Simulation summary

## solid Cr(hmds)2(tmeda), 4 formula units per primitive cell of the C2/c molecular crystal
r2SCAN-D4//rev-vdW-DF2 results
remark: the same calculation in rev-vdW-DF2 missed its lab check on differences between like compounds
static sublimation energy (no vibrations): 140.5 kJ/mol
sublimation enthalpy at 298 K (estimated as the static energy minus 2RT): 135.6 kJ/mol
D4 dispersion part of the static sublimation energy: 92.9 kJ/mol

## solid Fe(C7H9O)(C5H5) (C7H9O has SMILES CC(O)c1cc[cH-]c1), 8 formula units per primitive cell of the I41cd molecular crystal
rev-vdW-DF2 results
remark: this method missed its lab check on differences between like compounds; this functional's sublimation energies depend on the pseudopotentials
static sublimation energy (no vibrations): 113.4 kJ/mol
sublimation enthalpy at 298 K (estimated as the static energy minus 2RT): 108.5 kJ/mol
energy to separate the crystal into unrelaxed molecules: 132.3 kJ/mol
energy change of a free molecule on relaxing from its shape in the crystal: -18.9 kJ/mol

## solid Y(hmds)(C10H9)2 (C10H9 has SMILES Cc1cc2cccc[c-]2c1), molecular solid, space group: P21/c, formula units per primitive cell: 4, packing: hypothetical, from the Gd analog
r2SCAN-D4//rev-vdW-DF2 results
remark: the same calculation in rev-vdW-DF2 missed its lab check on differences between like compounds
static sublimation energy (no vibrations): 131.2 kJ/mol
sublimation enthalpy at 298 K (estimated as the static energy minus 2RT): 126.2 kJ/mol
D4 dispersion part of the static sublimation energy: 96.9 kJ/mol

## solid Cr(C10H9)2 (C10H9 has SMILES Cc1cc2cccc[c-]2c1), 2 formula units per primitive cell of the P21/c molecular crystal
rev-vdW-DF2 results
remark: this method missed its lab check on differences between like compounds; this functional's sublimation energies depend on the pseudopotentials
static sublimation energy (no vibrations): 120.9 kJ/mol
sublimation enthalpy at 298 K: 116.0 kJ/mol
energy to separate the crystal into unrelaxed molecules: 122.8 kJ/mol
energy change of a free molecule on relaxing from its shape in the crystal: -1.9 kJ/mol

## solid W(C5H4CMe3)2Cl2, molecular crystal, space group P21, hypothetical packing copied from the Mo analogue
r2SCAN-D4//rev-vdW-DF2 results
remark: the same calculation in rev-vdW-DF2 missed its lab check on differences between like compounds
static sublimation energy (no vibrations): 130.4 kJ/mol
sublimation enthalpy at 298 K: 125.3 kJ/mol
D4 dispersion part of the static sublimation energy: 76.3 kJ/mol

## reaction 2 MoSF4(s) = Mo2F8S2(g), chain structure, space group Pca21, 24 formula units per primitive cell
r2SCAN+rVV10//rev-vdW-DF2 results
remark: the same calculation in rev-vdW-DF2 missed its lab check on differences between like compounds; the volume may be wrong, to judge by measurements
static sublimation energy (no vibrations): 105.0 kJ/mol
sublimation enthalpy at 298 K (estimated as the static energy minus 2RT): 100.1 kJ/mol

## solid phase of BNH3F3, orthorhombic molecular crystal in Pbca with 8 formula units in the unit cell
rev-vdW-DF2 results
remark: this method missed its lab check on differences between like compounds; the molecule's bonding changes as it leaves the crystal; this functional's sublimation energies depend on the pseudopotentials
static sublimation energy (no vibrations): 121.3 kJ/mol
sublimation enthalpy at 298 K: 115.2 kJ/mol
energy to separate the crystal into unrelaxed molecules: 136.0 kJ/mol
energy change of a free molecule on relaxing from its shape in the crystal: -14.7 kJ/mol

## solid Mg(C9H15BN)2 (C9H15BN has SMILES CC1=CB(N(C)C)C=C(C)[CH-]1), 2 formula units per primitive cell of the P21/c molecular crystal
r2SCAN+rVV10//rev-vdW-DF2 results
remark: the same calculation in rev-vdW-DF2 missed its lab check on differences between like compounds
static sublimation energy (no vibrations): 135.4 kJ/mol
sublimation enthalpy at 298 K: 130.5 kJ/mol

## solid Ti(C10H18N2P)3 (C10H18N2P has SMILES CC(C)(C)c1n[n-]c(C(C)(C)C)p1), molecular crystal, P-1, Z = 2 (primitive cell), ordered model of the disordered structure
rev-vdW-DF2 results
remark: this method missed its lab check on differences between like compounds; this functional's sublimation energies depend on the pseudopotentials
static sublimation energy (no vibrations): 176.0 kJ/mol
sublimation enthalpy at 298 K (estimated as the static energy minus 2RT): 171.0 kJ/mol
energy to separate the crystal into unrelaxed molecules: 180.3 kJ/mol
energy change of a free molecule on relaxing from its shape in the crystal: -4.3 kJ/mol

## solid Ce(dmap)4, molecular solid, space group P6122, 6 formula units in the primitive cell
r2SCAN+rVV10//rev-vdW-DF2 results
remark: the same calculation in rev-vdW-DF2 missed its lab check on differences between like compounds
static sublimation energy (no vibrations): 139.2 kJ/mol
sublimation enthalpy at 298 K (estimated as the static energy minus 2RT): 134.3 kJ/mol

## solid Dy(C17H29)2(BH4) (C17H29 has SMILES CC(C)(C)c1cc(C(C)(C)C)[c-](C(C)(C)C)c1), 2 formula units per primitive cell of the C2/c molecular crystal
r2SCAN-D4//rev-vdW-DF2 results
remark: the same calculation in rev-vdW-DF2 missed its lab check on differences between like compounds
static sublimation energy (no vibrations): 135.7 kJ/mol
sublimation enthalpy at 298 K (estimated as the static energy minus 2RT): 130.7 kJ/mol
D4 dispersion part of the static sublimation energy: 104.9 kJ/mol

## solid Ti(C17H29)(C7H7) (C17H29 has SMILES CC(C)(C)c1cc(C(C)(C)C)[c-](C(C)(C)C)c1, C7H7 has SMILES C1=CC=C[CH-]C=C1), molecular solid, space group: P21/c, formula units per primitive cell: 4, packing: hypothetical, from the Zr analog
r2SCAN-D4//rev-vdW-DF2 results
remark: the same calculation in rev-vdW-DF2 missed its lab check on differences between like compounds
static sublimation energy (no vibrations): 107.3 kJ/mol
sublimation enthalpy at 298 K (estimated as the static energy minus 2RT): 102.4 kJ/mol
D4 dispersion part of the static sublimation energy: 79.9 kJ/mol

## solid Ta(C2H6NO)(NMe2)4 (C2H6NO has SMILES CN(C)[O-]), molecular crystal, space group Pca21, 8 formula units per primitive cell
r2SCAN-D4//rev-vdW-DF2 results
remark: the same calculation in rev-vdW-DF2 missed its lab check on differences between like compounds
static sublimation energy (no vibrations): 91.5 kJ/mol
sublimation enthalpy at 298 K (estimated as the static energy minus 2RT): 86.6 kJ/mol
D4 dispersion part of the static sublimation energy: 59.4 kJ/mol

## solid C12H36AsClN2Si4 (SMILES C[Si](C)(C)N([As](Cl)N([Si](C)(C)C)[Si](C)(C)C)[Si](C)(C)C), orthorhombic molecular crystal in Pbca with 8 formula units in the unit cell
PBE0-D4//rev-vdW-DF2 results
remark: the same calculation in rev-vdW-DF2 missed its lab check on differences between like compounds
static sublimation energy (no vibrations): 105.2 kJ/mol
sublimation enthalpy at 298 K (estimated as the static energy minus 2RT): 100.3 kJ/mol
D4 dispersion part of the static sublimation energy: 126.8 kJ/mol

## the sublimation Ga3(CH2SiMe3)6(N3)3(s) → Ga3(CH2SiMe3)6(N3)3(g) (CH2SiMe3 has SMILES C[Si](C)(C)[CH2-]), molecular crystal, space group P-1, 2 formula units per primitive cell
r2SCAN+rVV10//rev-vdW-DF2 results
remark: the same calculation in rev-vdW-DF2 missed its lab check on differences between like compounds
static sublimation energy (no vibrations): 176.7 kJ/mol
sublimation enthalpy at 298 K (estimated as the static energy minus 2RT): 171.8 kJ/mol

## solid Gd(bipy)(hfac)3, molecular crystal, space group P-1, 4 formula units per primitive cell, hypothetical packing copied from the Tb analogue, an ordered model of a disordered crystal
PBE0-D4//rev-vdW-DF2 results
remark: the same calculation in rev-vdW-DF2 missed its lab check on differences between like compounds
static sublimation energy (no vibrations): 145.7 kJ/mol
sublimation enthalpy at 298 K (estimated as the static energy minus 2RT): 140.7 kJ/mol
D4 dispersion part of the static sublimation energy: 172.9 kJ/mol

## solid Gd(C13H32N3Si2)(hmds)2 (C13H32N3Si2 has SMILES CC(C)N=C([N-]C(C)C)N([Si](C)(C)C)[Si](C)(C)C), molecular solid, space group: P21/c, formula units per primitive cell: 4, packing: hypothetical, from the Ce analog
r2SCAN-D4//rev-vdW-DF2 results
remark: the same calculation in rev-vdW-DF2 missed its lab check on differences between like compounds
static sublimation energy (no vibrations): 138.4 kJ/mol
sublimation enthalpy at 298 K (estimated as the static energy minus 2RT): 133.4 kJ/mol
D4 dispersion part of the static sublimation energy: 113.8 kJ/mol

## solid Fe(C14H15)(C5Me5) (C14H15 has SMILES Cc1c2c(c(C)[c-]3cccc13)CCC2), molecular crystal, space group P-1, 2 formula units per primitive cell
r2SCAN-D4//rev-vdW-DF2 results
remark: the same calculation in rev-vdW-DF2 missed its lab check on differences between like compounds
static sublimation energy (no vibrations): 121.0 kJ/mol
sublimation enthalpy at 298 K: 116.4 kJ/mol
D4 dispersion part of the static sublimation energy: 85.2 kJ/mol

## solid Ti(C5H4tBu)(C5H7N2)Cl2 (C5H7N2 has SMILES Cc1cc(C)[n-]n1), 2 formula units per primitive cell of the P-1 molecular crystal
rev-vdW-DF2 results
remark: this method missed its lab check on differences between like compounds; this functional's sublimation energies depend on the pseudopotentials
static sublimation energy (no vibrations): 130.4 kJ/mol
sublimation enthalpy at 298 K: 125.1 kJ/mol
energy to separate the crystal into unrelaxed molecules: 139.4 kJ/mol
energy change of a free molecule on relaxing from its shape in the crystal: -9.0 kJ/mol

## solid C15H39N4SbSi3 (SMILES C[Si](C)(C)[N]1CCN2CC[N]([Si](C)(C)C)[Sb]1[N]([Si](C)(C)C)CC2), 2 formula units per primitive cell of the R-3 molecular crystal
r2SCAN-D4//rev-vdW-DF2 results
remark: the same calculation in rev-vdW-DF2 missed its lab check on differences between like compounds
static sublimation energy (no vibrations): 121.6 kJ/mol
sublimation enthalpy at 298 K: 117.8 kJ/mol
D4 dispersion part of the static sublimation energy: 89.8 kJ/mol

## solid Ca(C12H26O6)(hfac)2 (C12H26O6 has SMILES COCCOCCOCCOCCOCCOC), molecular solid, space group: C2/c, formula units per primitive cell: 4, packing: hypothetical, from the Ba analog
r2SCAN+rVV10//rev-vdW-DF2 results
remark: the same calculation in rev-vdW-DF2 missed its lab check on differences between like compounds
static sublimation energy (no vibrations): 163.9 kJ/mol
sublimation enthalpy at 298 K (estimated as the static energy minus 2RT): 159.0 kJ/mol

## sublimation 1/2 Ti2(C8H14NO2)2(OiPr)6(s) → TiC17H35NO5(g) (C8H14NO2 has SMILES COCCN=C(C)C=C(C)[O-]), molecular solid of P-1 symmetry, primitive cell containing 1 formula unit, packing assumed from the corresponding zirconium compound
PBE0-D4//rev-vdW-DF2 results
remark: the same calculation in rev-vdW-DF2 missed its lab check on differences between like compounds
static sublimation energy (no vibrations): 103.1 kJ/mol
sublimation enthalpy at 298 K: 98.2 kJ/mol

## the sublimation Al3(C6H18PSi2)3H6(s) → Al3(C6H18PSi2)3H6(g) (C6H18PSi2 has SMILES C[Si](C)(C)[P-][Si](C)(C)C), molecular crystal, space group P63
r2SCAN+rVV10//rev-vdW-DF2 results
remark: the same calculation in rev-vdW-DF2 missed its lab check on differences between like compounds
static sublimation energy (no vibrations): 162.5 kJ/mol
sublimation enthalpy at 298 K: 158.5 kJ/mol

## solid Al(C8H7F3NO2)3 (C8H7F3NO2 has SMILES Cc1nc(C=C([O-])C(F)(F)F)oc1C), orthorhombic molecular crystal in Pbca with 8 formula units in the unit cell
rev-vdW-DF2 results
remark: this method missed its lab check on differences between like compounds; this functional's sublimation energies depend on the pseudopotentials
static sublimation energy (no vibrations): 157.8 kJ/mol
sublimation enthalpy at 298 K (estimated as the static energy minus 2RT): 152.8 kJ/mol
energy to separate the crystal into unrelaxed molecules: 163.6 kJ/mol
energy change of a free molecule on relaxing from its shape in the crystal: -5.8 kJ/mol